Ca3CuN2O [P4/mmm], (110) facet, 9.8 Å thick film / HISS / calculated VBM–CBM gap 0.00 eV
Ba2Mg3In4Al [C222] / r2SCAN+rVV10 / near-Fermi-level density of states (DOS, window half-width ≈ 0.4 eV) 0.418 states/eV per atom
Ta2O5 [Cmmm], As substituting for Ta, 1 in 12 / PET-OMat-S (machine-learned potential) / substitution energy E_sub 7.07 eV
Ta2PdAl3 [P63/mmc], (10-10) facet, 13.4 Å thick film / MS-PBEl / calculated VBM–CBM gap 0.00 eV
RbK2BiI6 [R3], Sr dopant on a K site (site 1 of 2), site fraction 1/8 / r2SCAN / M_tot per cell 1 Bohr magnetons / largest atomic spin magnetic moment 0.171 Bohr magnetons
Cd3HgZn2Te6 [P3m1], As substituting for Te (site 6 of 6), 4.17% As / r2SCAN (remark: doubtful: the moment doesn't fit the electron count, so bands are partly filled on this k-mesh) / M_tot per cell 0.555 Bohr magnetons / largest atomic spin magnetic moment 0.077 Bohr magnetons
Sc8S4AsSe7 [C2], dopants far apart / HSE06 / calculated largest spacing between adjacent energy levels near the Fermi level 0.465 eV / calculated gap between the highest occupied and lowest unoccupied levels 0.000 eV
CuRe2Co3Si3 [Amm2] / r2SCAN / V/N 11.9 Å^3/atom
chalcopyrite MgSiAs2 [I-42d], Re substituting for Mg, 1 in 16 / SCAN+rVV10 / M_tot per cell 1 Bohr magnetons / largest atomic spin magnetic moment 0.642 Bohr magnetons
GeTe [P3m1], free-standing 2D crystal, 2-layer slab / vdW-DF-C09 / cleavage energy Ecl 0.48 J/m²
Au6AgIn2, (100)-oriented slab, ≈9 Å thick, In → Cd substitution at the outermost In sites / r2SCAN (remark: doubtful) / near-Fermi-level density of states (DOS, window half-width ≈ 0.2 eV) 0.296 states/eV per atom
MnPt7Si2 [I4/mmm] / PET-OMat-S (machine-learned potential) (remark: not the ground state) / ΔEf -0.59 eV/atom
Mg2Au4AgAl [R-3m] / HSE06 / near-Fermi-level density of states (DOS, window half-width ≈ 0.4 eV) 0.221 states/eV per atom
NaAl11N12 [P1], middle impurity pair / PBEsol / M_tot per cell 4 Bohr magnetons / largest atomic spin magnetic moment 0.332 Bohr magnetons
BaMg2AuAg [I4mm], Sr dopant on a Ba site, site fraction 1/5 / rev-vdW-DF2 / near-Fermi-level density of states (DOS, window half-width ≈ 0.4 eV) 0.492 states/eV per atom
LaIrCoO6 [P312] / CHGNet 0.3.0 (machine-learned potential) / elastic stiffness constant C44 23.12 GPa / Poisson's ratio (Voigt–Reuss–Hill average) 0.370 / polycrystalline longitudinal sound velocity 4.071 km/s / polycrystalline transverse sound velocity 1.847 km/s / ΘD (elastic) 263.4 K